Formula & Case & Functional & Remark & Total electron-impact ionization cross section at 50 eV [Å²] & Total electron-impact ionization cross section at 70 eV [Å²] & Total electron-impact ionization cross section at 100 eV [Å²] & Total electron-impact ionization cross section at 200 eV [Å²] & Total electron-impact ionization cross section at 500 eV [Å²] & Total electron-impact ionization cross section at 1000 eV [Å²] \\
\hline
gaseous Ru(allyl)2(CO) & name: bis(allyl)(carbonyl)ruthenium & binary-encounter-Bethe (BEB) theory on G0W0 levels//ωB97X-D3(BJ) & not checked against measurements & 24.9 & 26.2 & 25.5 & 20.3 & 12.0 & 7.29 \\
gaseous ZrCl2(OMe) & name: dichloro(methoxo)zirconium & binary-encounter-Bethe (BEB) theory on G0W0 levels//ωB97X-D3(BJ) & not checked against measurements & 15.6 & 16.4 & 15.8 & 12.5 & 7.27 & 4.40 \\
gaseous Fe(C4H6)(CO)2 & name: (butadiene)dicarbonyliron & binary-encounter-Bethe (BEB) theory on G0W0 levels//ωB97X-D3(BJ) & not checked against measurements; a ground state's spin is unsure & 18.9 & 20.5 & 20.6 & 17.3 & 10.7 & 6.68 \\
gaseous HfMeF & name: fluoro(methyl)hafnium & binary-encounter-Bethe (BEB) theory on G0W0 levels//ωB97X-D3(BJ) & not checked against measurements; the spin-orbit correction may lower a closed shell slightly too much & 9.77 & 10.0 & 9.62 & 7.59 & 4.49 & 2.74 \\